* (001)-oriented Sc7Si2Te2 surface [Imm2]: r²SCAN+rVV10 surface energy 1.15 J/m²